compound & system & theory & remark & result \\
\hline
amorphous HfO2 film surface with an areal OH density of 6.7/nm² & reaction O-H* + Hf(NMe2)4 → O-Hf(NMe2)3* + HNMe2 (Hf(NMe2)4 = tetrakis(dimethylamido)hafnium) at a full inhibitor layer of isopropanol (bound by iPrOH + OH* → C3H7O* + H2O; 5.0 per nm²), 1.19 nm² cell & optB88-vdW//r2SCAN+rVV10 & not checked against measurements; from a constrained structure, not a true saddle; one patch of a glass that a learned potential made & transition-state energy relative to the separated reactants 3.42 eV; activation barrier relative to the adsorbed state 4.41 eV; ΔETS = ETS(with inhibitor) − ETS(without inhibitor), best site on each surface 5.43 eV \\
W(110) (clean surface) & reaction [C2H6N]* + Hf(MeCp)2Me2 → Me* + [C2H6N]Hf(MeCp)2Me (Hf(MeCp)2Me2 = dimethylbis(methylcyclopentadienyl)hafnium) at a full inhibitor layer of bis(dimethylamino)dimethylsilane (bound by SiMe2(NMe2)2 → SiC4H12N* + C2H6N*; 1.3 per nm²), 1.48 nm² cell & optB88-vdW//r2SCAN+rVV10 & not checked against measurements; from a constrained structure, not a true saddle & transition-state energy relative to the separated reactants 2.31 eV; activation barrier relative to the adsorbed state 3.15 eV \\
clean (100) surface of TiN & reaction RuCpEt(CO)2 → Ru(C5H5)(CO)2* + Et* (RuCpEt(CO)2 = dicarbonyl(cyclopentadienyl)(ethyl)ruthenium) at a full inhibitor layer of aniline (bound by aniline → C6H6N* + ½ H2; 4.5 per nm²), less one molecule per cell,, 1.78 nm² cell & r2SCAN+rVV10 & not checked against measurements & transition-state energy relative to the separated reactants 0.53 eV; activation barrier relative to the adsorbed state 1.41 eV; ΔETS = ETS(with inhibitor) − ETS(without inhibitor), best site on each surface 0.86 eV; reaction energy before product desorption, relative to the separated reactants 0.02 eV \\
Cu(111) (clean surface) & reaction Co(CO)3(NO) → Co(CO)2(NO)* + CO* at a full inhibitor layer of aniline (bound by aniline → C6H6N* + ½ H2; 5.4 per nm²), 1.48 nm² cell & optB88-vdW//r2SCAN+rVV10 & not checked against measurements; a surface atom is drawn up, over an unknown barrier; an unconfirmed saddle & transition-state energy relative to the separated reactants 1.76 eV; activation barrier relative to the adsorbed state 2.15 eV; ΔETS = ETS(with inhibitor) − ETS(without inhibitor), best site on each surface 2.20 eV \\
amorphous SiO2 film surface with an areal OH density of 4.1/nm² & reaction Mo(CO)6 → Mo(CO)5* + CO at a full inhibitor layer of octylphosphonic acid (bound by OctPO3H2 + OH* → PC8H18O3* + H2O; 4.1 per nm²), 1.45 nm² cell & r2SCAN+rVV10 & not checked against measurements; from a constrained structure, not a true saddle; one patch of a glass that a learned potential made; the slab has a lower form & transition-state energy relative to the separated reactants 5.51 eV; activation barrier relative to the adsorbed state 6.01 eV; ΔETS = ETS(with inhibitor) − ETS(without inhibitor), best site on each surface 5.13 eV \\
Ru(10-10) (clean surface) & reaction Ru(EtCp)2 → Ru(EtCp)* + EtCp* (Ru(EtCp)2 = bis(ethylcyclopentadienyl)ruthenium) at a full inhibitor layer of aniline (bound by aniline → C6H6N* + ½ H2; 3.3 per nm²), 0.92 nm² cell & rev-vdW-DF2//r2SCAN+rVV10 & not checked against measurements; from a constrained structure, not a true saddle; its electronic state is in doubt; r2SCAN+rVV10's magnetism here may be an artefact; the inhibitors move aside, over an unknown barrier & transition-state energy relative to the separated reactants 4.83 eV; ΔETS = ETS(with inhibitor) − ETS(without inhibitor), best site on each surface 7.57 eV \\